DFT results

DFT-r2SCAN gives Li2CdLa3Pd3 (Amm2) (remark: doubtful: it includes the strain energy of another functional's geometry) an energy of mixing from LiLaPd and CdLaPd in the P-62m structure of 2.080 meV/atom.